Simulation summary

[r2SCAN+rVV10//rev-vdW-DF2] c-CH(O)CH2CHCHCHCH/Rh(111) (remark: the same calculation in rev-vdW-DF2 missed its lab check; the slab's lower magnetic state isn't used): formation energy relative to H2O(g), CH4(g) and H2(g) = 5.64 eV
[r2SCAN meta-GGA] monoclinic HfO2, complex of interstitial hydrogen and a scandium atom occupying a hafnium lattice site, μ_tot(q = -1) = 1 μB, μ_tot(q = -2) = 0 μB (remark: one charge is never the lowest (negative U); the pair isn't bound at some charges; this method missed its lab check): (-/2-) level relative to the valence band maximum = 2.28 eV, (-/2-) level's depth below the conduction band minimum = 2.31 eV
[rev-vdW-DF2] adlayer of dmap on Al/Ni-terminated NiAl(110), 1.64 nm² cell, dmap: 1-dimethylamino-2-propoxide: work function for an areal density of 2.4 adsorbates per nm² = 2.76 eV, average Bader charge per adsorbate at a coverage of 2.4 nm⁻² = -0.93 e, work function for an areal density of 3.0 adsorbates per nm² = 2.96 eV, average Bader charge per adsorbate at a coverage of 3.0 nm⁻² = -0.92 e, work function for an areal density of 4.3 adsorbates per nm² = 3.27 eV, average Bader charge per adsorbate at a coverage of 4.3 nm⁻² = -0.87 e
[ωB97M-V/C-PCM//B3LYP-D4] aqueous cleavage of the Si-O bond of Si(CH3)(OCH3)(CH2OC(O)(C(CH3)(=CH2)))-OCH3 by OH⁻, with 3 extra explicit water molecules and 1 M etchant, via an associative route (remark: this method missed its lab check): reactant-complex free energy at 25 °C, referenced to the free reactants = 36.3 kJ mol⁻¹, ΔG of TS1 for Si-O bond formation at 25 °C with respect to the separate reactants = 55.9 kJ mol⁻¹, Gibbs free energy change for forming the intermediate adduct from the separated reactants at 25 °C = 25.4 kJ mol⁻¹, ΔG of TS2 vs. separated reactants (Si–O cleavage, 25 °C) = 41.2 kJ mol⁻¹, ΔG of the product complex vs. separated reactants (25 °C) = -10.1 kJ mol⁻¹
[PBEsol on HSE06 geometries] bixbyite Y2O3, nitrogen atom occupying an oxygen lattice site, q = +3, S = 1, approximate C1 symmetry (remark: such values missed their lab check; this charge is never the stable one; not corrected for spin contamination): axial ZFS D_SS from the spin-spin interaction alone = 29144 MHz, magnitude of the spin-spin contribution to the fine-structure parameter E = 203 MHz
[PBEsol ΔSCF on r2SCAN+rVV10 geometries] β-Si3N4(0001) termination carrying 6.0 NH2 + 6.0 NH per nm², Ti atom (in C6H23HfN6Ti; bonded to 5 N) of the adsorbed product of the step Hf-N-H* + Ti(NMe2)4 → Hf-N-Ti(NMe2)3* + HNMe2 (earlier: HfCl4 binds at N-H and loses Cl as HCl, then NH3 replaces the grafted group's Cl with NH2, releasing HCl (three times)), surface coverage 0.67 nm⁻² (remark: not checked against measurements; the product may have lower forms; less sure for a transition metal in a compound): core-level Ti 2p3/2 binding-energy shift (relative to Ti bonded to 4 N in gaseous Ti(NMe2)4) = -1.52 eV
[ωB97M-V//ωB97X-D3(BJ)] gaseous BCl(NH3), name: amminechloroboron: change in cation energy upon geometry optimization from the neutral structure = -0.70 eV
[r2SCAN meta-GGA] amorphous indium gallium zinc oxide with an atomic ratio of In:Ga:Zn = 10:1:1, In atom (neighbours O at 2.00, 2.06, 2.11 and 2.23 Å; nearest metal In at 3.28 Å; 2.29 Å from the defect) at an O vacancy (charge +2; the missing O was bonded to 4 In; nearest metals In at 2.1 Å, In at 2.3 Å, In at 2.7 Å, In at 2.9 Å and In at 3.2 Å) (remark: not checked against measurements; a learned potential made the glass; without the cell's charged background, about 0.2 eV higher per unit of positive charge; with the core hole its sign may differ): initial-state ΔBE(In 1s) vs. the In mean in the defect-free film = 0.64 eV, ΔE_B(In 1s, initial state) with respect to the same site in the defect-free cell = 0.71 eV